## ZrTiGe2Si2 (space group F222)
PET-OMat-S (machine-learned potential) results
arithmetic mean of the Voigt and Reuss shear moduli: 81.71 GPa
Young's modulus (Voigt–Reuss–Hill average): 198.6 GPa

## Pt2CoSi6 (space group No. 71)
SevenNet-l3i5 (machine-learned potential) results
arithmetic mean of the Voigt and Reuss shear moduli: 24.66 GPa
Young's modulus (Voigt–Reuss–Hill average): 70.18 GPa
highest Γ-point phonon frequency of the simulation cell: 338.9 cm⁻¹

## Ga6P2NAs3 (space group No. 157)
DFT-PBE results
arithmetic mean of the Voigt and Reuss shear moduli: 46.39 GPa
Young's modulus (Voigt–Reuss–Hill average): 115.5 GPa
highest Γ-point phonon frequency of the simulation cell: 509.2 cm⁻¹
E_mix (ref. Ga2PAs and Ga2NAs, both P3m1): -21.96 meV per atom

## ZnCdMgO3 (space group No. 8)
SevenNet-l3i5 (machine-learned potential) results
arithmetic mean of the Voigt and Reuss shear moduli: 31.78 GPa
Young's modulus (Voigt–Reuss–Hill average): 86.92 GPa
ν_VRH: 0.367

## Bi2Sb2Se3Te3 (space group Cm)
PET-MAD-S 1.6 (machine-learned potential) results
arithmetic mean of the Voigt and Reuss shear moduli: 14.45 GPa
Young's modulus (Voigt–Reuss–Hill average): 36.31 GPa
ν_VRH: 0.257
longitudinal acoustic velocity (polycrystalline average): 2.573 km/s
speed of sound (shear waves, polycrystal): 1.472 km/s
Debye characteristic temperature from elastic data: 153.5 K

## VScGe2 (space group No. 31)
PET-OMat-S (machine-learned potential) results
arithmetic mean of the Voigt and Reuss shear moduli: 62.12 GPa
Young's modulus (Voigt–Reuss–Hill average): 157.9 GPa

## KNaAu2S2 (space group Amm2)
DFT-PBE results
arithmetic mean of the Voigt and Reuss shear moduli: 4.52 GPa
Young's modulus (Voigt–Reuss–Hill average): 11.89 GPa
ν_VRH: 0.316
longitudinal acoustic velocity (polycrystalline average): 1.803 km/s
speed of sound (shear waves, polycrystal): 0.935 km/s
Debye characteristic temperature from elastic data: 102.8 K

## Cd5SSe4 (space group No. 44)
Stillinger-Weber (force field) results
arithmetic mean of the Voigt and Reuss shear moduli: 33.04 GPa
Young's modulus (Voigt–Reuss–Hill average): 82.57 GPa
ν_VRH: 0.250
longitudinal acoustic velocity (polycrystalline average): 4.213 km/s
speed of sound (shear waves, polycrystal): 2.434 km/s
Debye characteristic temperature from elastic data: 267.8 K